Within DFT (PBEsol), Ca2CoCuO4 (Cmmm) (remark: doubtful: the cell and its end members may not have kept one structure) is found to have an excess enthalpy over a mechanical mixture of Cmmm CaCuO₂ and Cmmm CaCoO₂ of -3.552 meV per atom.
Within r2SCAN meta-GGA, a neutral Pb vacancy in Sr₂CaPbTe₄ (No. 10) (32-atom supercell) is found to have an average nearest-neighbor outward relaxation at the defect site of 0.034 Å and a greatest distance moved by any host atom of 0.099 Å.
Ru substituting for Ir in BaIrNiSi2 (I-4m2) (1 in 5) was studied in BEEF-vdW, where its density of electronic states g(E) within roughly 0.4 eV on either side of the Fermi level equals 0.504 states/eV per atom.
Within PET-OMat-S (machine-learned potential), Fe₅Sb₂As₂ (No. 44) is found to have a cell volume per atom of 15.5 Å³/atom.
Within TM, Cu₂HgGeS₃Se (010) (No. 8) (11.7-Å-thick slab) is found to have an ionization energy of 5.47 eV.
A (10-10) film of PbSnS2 (about 8 Å thick ({211} on the underlying cubic axes), with Hg for the outermost Pb) was studied in HSE06 hybrid DFT, where its calculated E_g^dir equals 0.722 eV.
Within r²SCAN+D3(BJ), Ga₄S₄TeSe (No. 44) is found to have a calculated band gap E_g of 2.48 eV.
Within DFT (PBEsol), a neutral Hf vacancy in ordered Hf₀.₅Ti₀.₅O₂ (No. 4) (24-atom supercell) is found to have a net spin magnetisation per cell of 2 μB and a highest spin magnetic moment among all atomic sites of 0.583 μB.